Calculated properties

Formula	System	Method	Remark	Increase in resistance-area product over the clean boundary [fΩ m²]	Specific resistance [fΩ m²]	Mean electron reflectance [%]	Area-normalized Landauer conductance [×10¹⁵ S/m²]
O at the Σ3 (112)[1-10] symmetric tilt grain boundary in fcc Ir	interstitial, 1.38 solute atoms per nm²	r2SCAN + Landauer transport	this method missed its lab check on pure metals' clean boundaries; may not be converged	-0.015	0.560	52.7	0.9420
C-decorated Σ5 (210)[001] symmetric tilt grain boundary in bcc W	interstitially segregated, 1.11 solute atoms per square nanometre	r2SCAN + Landauer transport	this method missed its lab check on pure metals' clean boundaries; may not be converged	0.13	1.54	56.8	0.3686
substitutional W on the Ni site at the Σ5(210)[001] symmetric tilt grain boundary of CsCl-type NiAl	with 1.36 solute atoms per square nanometre	r2SCAN + Landauer transport	this method missed its lab check on pure metals' clean boundaries; may not be converged	0.224	1.04	51.5	0.4940
Mg at the (114)[1-10] Σ9 STGB of fcc Rh	substitutional at Rh site, 3.26 solute atoms/nm²	r2SCAN + Landauer transport	this method missed its lab check on pure metals' clean boundaries; may not be converged	0.197	0.607	59.0	0.9719
Mg-doped Σ7 (0001) twist grain boundary of hcp Ru	substitutional at Ru site, 2.26 solute atoms/nm²	LAK + Landauer transport	the same calculation in r2SCAN missed its lab check on pure metals' clean boundaries; may not be converged	0.207	0.840	58.7	0.6990
N at the (114)[1-10] Σ9 STGB of fcc Cu	interstitially segregated, 0.92 solute atoms per square nanometre	LAK + Landauer transport	the same calculation in r2SCAN missed its lab check on pure metals' clean boundaries; a lower structure may exist; may not be converged	0.137	0.259	22.7	0.8735